Calculated properties

We ran hybrid DFT (HSE06) on Ni substituting for Co (NiCo) in olivine-type CoPO<sub>4</sub> (12.5% Ni) (remark: not the ground state) and found that its theoretical widest band gap in the vicinity of the Fermi level is 2.149 eV, its theoretical energy gap between occupied and unoccupied states is 2.149 eV and its max. atomic spin moment m<sub>s</sub> is 3.173 μB.
Experimentally, undoped WO3 (P21/c) has a band gap of 2.8 eV (approximate). When Ni substituting for W (NiW) (site 2 of 2) in gamma-WO<sub>3</sub> (1 in 8) is calculated with DD-r²SCANH, the theoretical widest band gap in the vicinity of the Fermi level is 1.984 eV, the theoretical energy gap between occupied and unoccupied states is 1.984 eV, the total spin moment m<sub>s</sub> of the cell is 2 μB and the max. atomic spin moment m<sub>s</sub> is 0.980 μB.
In experiments on MgSiO3 (enstatite, Pbca), the band gap is 8.8 eV (300 K, normal-incidence specular reflectance). When MgSiO3 post-perovskite (space group Cmcm) is calculated with N12, the theoretical widest band gap in the vicinity of the Fermi level is 5.358 eV and the theoretical energy gap between occupied and unoccupied states is 5.358 eV.
When In<sub>7</sub>AlP<sub>4</sub>As<sub>4</sub> (space group Cmm2) is calculated with AM05, the theoretical widest band gap in the vicinity of the Fermi level is 0.340 eV and the theoretical energy gap between occupied and unoccupied states is 0.340 eV.
When undoped CuInS2 (I-42d) is measured, the band gap is 1.55 eV (bulk). When Li substituting for Cu (LiCu) in CuAu-ordered CuInS<sub>2</sub> (1 in 8) is calculated with SCAN0, the theoretical widest band gap in the vicinity of the Fermi level is 2.110 eV and the theoretical energy gap between occupied and unoccupied states is 2.110 eV.
When a neutral Ga vacancy (site 2 of 3) in Ga5Al3Sb8 (space group Amm2) (32-atom cell) is calculated with DFT (r2SCAN), the theoretical widest band gap in the vicinity of the Fermi level is 0.658 eV and the theoretical energy gap between occupied and unoccupied states is 0.000 eV.
We ran r²SCAN+rVV10 on Na substituting for Ba (9-fold site) in Ba4Zr3O10 (space group I4/mmm) (1 in 8) and found that its theoretical widest band gap in the vicinity of the Fermi level is 3.701 eV and its theoretical energy gap between occupied and unoccupied states is 0.000 eV.
When a neutral vacant Br site (VBr) in a sheet of Cu<sub>2</sub>SnBr<sub>6</sub> (36-atom cell) is calculated with DFT (PBEsol), the theoretical widest band gap in the vicinity of the Fermi level is 2.166 eV and the theoretical energy gap between occupied and unoccupied states is 0.000 eV.
When In<sub>2</sub>Ga<sub>2</sub>S<sub>3</sub>Se (space group R3m) is calculated with HSE06+D3(BJ), the theoretical widest band gap in the vicinity of the Fermi level is 1.686 eV and the theoretical energy gap between occupied and unoccupied states is 1.686 eV.
When undoped LiTaO3 (R3c) is measured, the band gap is 4.7 eV. When Be substituting for Li (BeLi) in LiNbO3-type LiTaO<sub>3</sub> (1 in 8) is calculated with DD-r²SCANH (remark: doubtful: the k-mesh, or the interpolation on it, may be too coarse), the theoretical widest band gap in the vicinity of the Fermi level is 4.865 eV, the total spin moment m<sub>s</sub> of the cell is 1 μB and the max. atomic spin moment m<sub>s</sub> is 0.161 μB.
When FrLiHgS<sub>2</sub> (space group I-4m2) is calculated with hybrid DFT (HSE06), the theoretical widest band gap in the vicinity of the Fermi level is 2.068 eV and the theoretical energy gap between occupied and unoccupied states is 2.068 eV.
We ran DFT-LDA on cubic CaSiO3 perovskite (space group Pm-3m) and found that its theoretical widest band gap in the vicinity of the Fermi level is 4.449 eV and its theoretical energy gap between occupied and unoccupied states is 4.449 eV.